Hf2Zr3Sb3 in P63/mcm by r2SCAN -> mean Bader charge (Hf) 0.95 e, mean Bader charge (Zr) 1.10 e, mean Bader charge (Sb) -1.73 e
Y3Ir9Sn3Si2 in P-62m by r2SCAN -> mean Bader charge (Y) 1.81 e, mean Bader charge (Ir) -1.14 e, mean Bader charge (Sn) 0.81 e, mean Bader charge (Si) 1.22 e
CrNi9Al2 in P4/mmm by r2SCAN -> mean Bader charge (Cr) 0.87 e, mean Bader charge (Ni) -0.55 e, mean Bader charge (Al) 2.04 e
C10H9NO in P21 by r2SCAN+rVV10 -> mean Bader charge (C) 0.18 e, mean Bader charge (H) 0.08 e, mean Bader charge (O) -1.19 e, mean Bader charge (N) -1.33 e
SrPdBi in P-6m2 by r2SCAN+rVV10 -> mean Bader charge (Sr) 1.41 e, mean Bader charge (Pd) -0.80 e, mean Bader charge (Bi) -0.61 e
C4H6N3NaO6 in P21/c by r2SCAN+rVV10 -> mean Bader charge (Na) 0.90 e, mean Bader charge (C) 1.13 e, mean Bader charge (O) -1.26 e, mean Bader charge (N) -0.53 e, mean Bader charge (H) 0.62 e
MnAu4Bi in P4/mmm by r2SCAN -> mean Bader charge (Mn) 1.08 e, mean Bader charge (Au) -0.41 e, mean Bader charge (Bi) 0.57 e
AgGaP2S6 in Pbca by r2SCAN+rVV10 -> mean Bader charge (Ag) 0.47 e, mean Bader charge (Ga) 1.30 e, mean Bader charge (P) 1.31 e, mean Bader charge (S) -0.73 e
Fr2NpF6 in P-3m1 by r2SCAN+U -> mean Bader charge (Fr) 0.95 e, mean Bader charge (Np) 2.75 e, mean Bader charge (F) -0.78 e
Y2Mo4O15 in P21/c by r2SCAN -> mean Bader charge (Y) 2.36 e, mean Bader charge (Mo) 2.77 e, mean Bader charge (O) -1.05 e
BaAg5In2 in Immm by r2SCAN -> mean Bader charge (Ba) 1.29 e, mean Bader charge (Ag) -0.32 e, mean Bader charge (In) 0.15 e
CuNiMnSe4 in Imma by r2SCAN -> mean Bader charge (Cu) 0.47 e, mean Bader charge (Ni) 0.62 e, mean Bader charge (Mn) 1.17 e, mean Bader charge (Se) -0.56 e
Nd2MgGe2 in P4/mbm by r2SCAN -> mean Bader charge (Nd) 1.31 e, mean Bader charge (Mg) 0.90 e, mean Bader charge (Ge) -1.76 e
ScHf2Ga2 in P4/mbm by r2SCAN -> mean Bader charge (Sc) 1.39 e, mean Bader charge (Hf) 1.01 e, mean Bader charge (Ga) -1.70 e
Nb2Rh4Zn3 in C2/m by r2SCAN -> mean Bader charge (Nb) 1.36 e, mean Bader charge (Rh) -0.79 e, mean Bader charge (Zn) 0.15 e
LiMo2SbO8 in C2/c by r2SCAN -> mean Bader charge (Li) 0.92 e, mean Bader charge (Mo) 2.82 e, mean Bader charge (Sb) 2.03 e, mean Bader charge (O) -1.07 e